First-principles data

Tl2CuCdBr6 (I4/m, #87)
functional: r²SCAN+rVV10
sizes of spin moments (with spin-orbit coupling, Cu): 0.47 μB